DFT results

ωB97M-V/SMD//B3LYP-D4 predicts that the aqueous-phase peroxyacetic acid oxidation of the Si-H bond in a SiH(GeH$_{3}$)F-H cluster representing SiGe (with 3 extra water molecules treated explicitly, 1 mol L⁻¹ etchant, oxidation via a multistep mechanism) (remark: this method missed its lab check; the change with temperature is unreliable) has a Gibbs energy barrier at 80 °C (largest rise from the reactants or any minimum reached first) of 100.1 kJ/mol and a log10 of the Eyring rate per bond in s⁻¹ (80 °C, 1 mol/L of etchant) of -1.9. ωB97M-V/SMD//B3LYP-D4 predicts that Si-H scission by HF$_{2}$⁻ (aq., SiH(GeH$_{3}$)F-H cluster for SiGe) (extra explicit waters: 3, etchant: 1 M, mechanism: associative) (remark: this method missed its lab check; the change with temperature is unreliable) has a Gibbs energy barrier at 80 °C (largest rise from the reactants or any minimum reached first) of 66.7 kJ/mol and a log10 of the Eyring rate per bond in s⁻¹ (80 °C, 1 mol/L of etchant) of 3.0.